| Compound | Space group | Case | Method | Result |
|---|---|---|---|---|
| GdTiO$_3$ | Pnma, no. 62 | (001)-oriented surface, 8.0 Å thick layer | DFT-PBEsol | magnetization M 1.5 μ_B/atom |
| lithium oxide | P4$_2$/mnm, no. 136 | (001)-oriented surface, 12.2 Å thick layer | HISS | E$_{vac}$ − E$_{CBM}$ 1.2 eV |
| MgSbAs | Cmc2$_1$, no. 36 | - | PET-OMAD-S (machine-learned potential) | speed of sound (shear waves, polycrystal) 2.170 km/s; Θ$_D$ (elastic) 248.1 K |
| Mn$_5$Fe$_3$Co$_4$Si$_4$ | P-43m, no. 215 | - | PET-OMat-S (machine-learned potential) | bulk modulus 231 GPa |